Simulation summary

compound & symmetry & case & functional & remark & result \\
\hline
Cu6PdSn & P4/mmm & - & SevenNet-l3i5 (machine-learned potential) & - & bulk modulus K 134 GPa \\
TaV$_{2}$ Laves phase & Fd-3m & +2% uniaxial strain along [001] & MACE-MPA-0 (machine-learned potential) & - & frequency of the lowest Γ-point optical mode (negative values denote imaginary frequencies) 127.4 cm-1 \\
HfZr$_{2}$NbO$_{8}$ & Pmm2 & -0.8% uniaxial strain along [001] & DFT-PBE & - & atomic volume 11.2 Å³/atom \\
Hf2ZrNb2N5 & I4mm & -0.8% biaxial strain in the (100) plane & DFT-PBE & - & atomic volume 11.3 Å³/atom \\
HfGe$_{3}$Si$_{2}$N$_{8}$ & Pm & - & HSE06@PBE & - & calculated band-gap energy 3.56 eV \\
InBPSb & Pmm2 & - & DFT-PBE & - & frequency of the lowest Γ-point optical mode (negative values denote imaginary frequencies) 48.98 cm-1 \\
La2NiSiO6 & P4/mmm & - & DFT-PBEsol & not the ground state & lattice parameter a 3.736 Å; c-axis length 7.707 Å; D$_{calc}$ 7.108 g cm⁻³; mean distance to the closest neighbouring atom 1.969 Å; min. Ni–1NN distance 1.868 Å; first-shell Ni bond distance (max.) 1.868 Å \\
HfTaPd2Si4 & Pm & +2% biaxial strain in the (100) plane, other dimensions held & DFT-PBE & - & DOS within ~0.2 eV of E$_{F}$ 0.312 states/eV per atom; E(ε) − E(0) 11.12 meV/atom; direction-averaged in-plane stress σ$_{ip}$ (positive for tension) 5.350 GPa \\
L12 YAl$_{3}$ & - & - & DFT-PBEsol & - & atomic volume 18.8 Å³/atom \\
Fe$_{2}$PtPd$_{3}$Ni$_{6}$ & Pmm2 & - & DFT-PBE & - & DOS within ~0.4 eV of E$_{F}$ 1.097 states/eV per atom; spin polarisation near the Fermi level -57.38 %; maximum local spin moment 3.104 μ_B \\
infinite-layer CaCuO$_{2}$ & - & - & PBE+D4 & - & atomic volume 11.9 Å³/atom \\
ordered AlTe$_{0.5}$Se$_{0.25}$S$_{0.25}$ & P3m1 & - & GW (G0W0@PBE) & - & calculated band-gap energy 1.65 eV \\